Within r2SCAN, Ta2RhAu (P4/nmm) is found to have a ΔE_f of -0.3 eV atom⁻¹.